Computed values

Calculations on solute Os atoms in trigonal Ni-Al compound Ni2Al3 (P-3m1, No. 164) (Δμi ≤ 0 and vacancy E_f ≥ 0 as the only bounds on the rich limits, no limits from other compounds) with PBEsol on r2SCAN geometries (remark: the same calculation in r2SCAN missed its lab check; this route is in doubt) yield a Ni-rich equilibrium activation enthalpy of diffusion via V_Al, with its most stable site as the zero of energy of 3.46 eV and a Q (V_Al mechanism, equilibrium, Al-rich, from the most stable site) of 7.08 eV.
Calculations on dissolved Ga in NbAl3 (I4/mmm) (rich limits set by the pure elements or spontaneous vacancies, ignoring other compounds) with RPBE on r2SCAN geometries (remark: the same calculation in r2SCAN missed its lab check) yield a Nb-rich equilibrium activation enthalpy of diffusion via V_Al, with its most stable site as the zero of energy of 2.45 eV and a Q (V_Al mechanism, equilibrium, Al-rich, from the most stable site) of 3.01 eV.
Calculations on dissolved Si in AuAl2 (Fm-3m) (rich limits set by the pure elements or spontaneous vacancies, ignoring other compounds) with optB86b-vdW on r2SCAN geometries (remark: the same calculation in r2SCAN missed its lab check) yield an Au-rich equilibrium activation enthalpy of diffusion via V_Al, with its most stable site as the zero of energy of 1.94 eV and a Q (V_Al mechanism, equilibrium, Al-rich, from the most stable site) of 3.39 eV.